HSE06 ΔSCF on r²SCAN+rVV10 geometries gives a surface Al atom (bonded to 3 O, and to C of the adsorbate; 0.6 Å above the adsorbate-free surface's top heavy atom) beside reacted ZnMe2 (split into CH3Zn (on O) and CH3 (on Al)) on bare α-Al2O3(0001) (coverage 0.73 per nm²) (remark: its lab check passed, but had no case like this; other products may be lower) a ΔEB(Al 2p3/2) relative to the substrate line of -1.35 eV.